Simulation summary

* cubic PdAl (space group P213, cubic), Ni_Al defect, 1 in 16: hybrid DFT (HSE06) mean density of states in a window of roughly ±0.4 eV centred on EF 0.315 states/eV per atom
* monoclinic Lu2SiGeO7 (space group Cm, monoclinic): DFT-PBEsol aggregate shear-wave velocity VS 2.952 km s⁻¹, Debye temperature (elastic) 418.2 K